NaReO$_4$ (sodium perrhenate) (space group I4$_1$/a) was studied in DFT (r2SCAN), where its Debye sound velocity equals 1.90 km s⁻¹, its longitudinal sound velocity along the fastest direction equals 3.22 km s⁻¹, its minimum acoustic velocity v$_{min}$ over all propagation directions equals 1.59 km s⁻¹, its longitudinal acoustic impedance of the polycrystalline aggregate equals 17.2 MRayl and its Cahill minimum thermal conductivity κ$_{min}$ at 300 K equals 0.61 W m-1 K-1.
Within r²SCAN+rVV10, LaPaN$_2$Se (space group Amm2) is found to have a Debye sound velocity of 2.60 km s⁻¹, a longitudinal sound velocity along the fastest direction of 5.42 km s⁻¹, a minimum acoustic velocity v$_{min}$ over all propagation directions of 1.49 km s⁻¹, a longitudinal acoustic impedance of the polycrystalline aggregate of 35.1 MRayl and a Cahill minimum thermal conductivity κ$_{min}$ at 300 K of 0.65 W m-1 K-1.
Within DFT (r2SCAN), BiAuO3 (space group Pnma) is found to have a Debye sound velocity of 1.92 km s⁻¹, a longitudinal sound velocity along the fastest direction of 3.51 km s⁻¹, a minimum acoustic velocity v$_{min}$ over all propagation directions of 1.09 km s⁻¹, a longitudinal acoustic impedance of the polycrystalline aggregate of 27.9 MRayl and a Cahill minimum thermal conductivity κ$_{min}$ at 300 K of 0.55 W m-1 K-1.
Within r²SCAN+rVV10, Zn$_3$InGaS$_5$ (space group R3m) is found to have a Debye sound velocity of 2.66 km s⁻¹, a longitudinal sound velocity along the fastest direction of 5.13 km s⁻¹, a minimum acoustic velocity v$_{min}$ over all propagation directions of 2.16 km s⁻¹, a longitudinal acoustic impedance of the polycrystalline aggregate of 21.6 MRayl and a Cahill minimum thermal conductivity κ$_{min}$ at 300 K of 0.67 W m-1 K-1.
Zn$_2$Pt$_3$O$_8$ (space group C2/m) was studied in DFT (r2SCAN), where its Debye sound velocity equals 2.55 km s⁻¹, its longitudinal sound velocity along the fastest direction equals 5.98 km s⁻¹, its minimum acoustic velocity v$_{min}$ over all propagation directions equals 1.78 km s⁻¹, its longitudinal acoustic impedance of the polycrystalline aggregate equals 45.0 MRayl and its Cahill minimum thermal conductivity κ$_{min}$ at 300 K equals 0.93 W m-1 K-1.
Mg$_3$ZrHg$_5$ (space group I4mm) was studied in r²SCAN+rVV10 (remark: metallic, and in good metals electrons carry most of the heat), where its Debye sound velocity equals 1.64 km s⁻¹, its longitudinal sound velocity along the fastest direction equals 3.28 km s⁻¹, its minimum acoustic velocity v$_{min}$ over all propagation directions equals 1.07 km s⁻¹, its longitudinal acoustic impedance of the polycrystalline aggregate equals 32.6 MRayl and its Cahill minimum thermal conductivity κ$_{min}$ at 300 K equals 0.43 W m-1 K-1.
Within DFT (r2SCAN), PtGe$_2$O$_6$ (space group P4$_2$/mnm) is found to have a Debye sound velocity of 4.22 km s⁻¹, a longitudinal sound velocity along the fastest direction of 8.56 km s⁻¹, a minimum acoustic velocity v$_{min}$ over all propagation directions of 2.21 km s⁻¹, a longitudinal acoustic impedance of the polycrystalline aggregate of 58.7 MRayl and a Cahill minimum thermal conductivity κ$_{min}$ at 300 K of 1.41 W m-1 K-1.
PtSiS (space group P2$_1$3) was studied in DFT (r2SCAN), where its Debye sound velocity equals 3.61 km s⁻¹, its longitudinal sound velocity along the fastest direction equals 6.14 km s⁻¹, its minimum acoustic velocity v$_{min}$ over all propagation directions equals 2.95 km s⁻¹, its longitudinal acoustic impedance of the polycrystalline aggregate equals 49.4 MRayl and its Cahill minimum thermal conductivity κ$_{min}$ at 300 K equals 0.93 W m-1 K-1.